DFT results

Compound; System; Functional; Remark; (+5/+4) charge transition level above the VBM of amorphous InGaZn4O7 [eV]
near-interface N_O in an a-HfO2/a-InGaZn4O7 stack; 0.2 Å from interface 2 in a-InGaZn4O7, coordinated by 2 Hf and 1 Zn; HISS; "one site in one model; includes a wider rearrangement of the stack; not converged with the cell's size; the same calculation in HSE06 missed its lab check"; 1.22
N on O's site near the interface of amorphous Al2O3 on amorphous InGaZn4O7; 1.0 Å into the amorphous InGaZn4O7 from interface 1, at a site bonded to 1 Al + 2 Ga + 1 Zn; TASK; "one site in one model; a metastable level in HSE06; the glass itself may hold the carrier; a nearby site is lower; a lower state of another sort isn't counted; includes a wider rearrangement of the stack; not converged with the cell's size; an unsure charge correction; the same calculation in HSE06 missed its lab check"; 0.60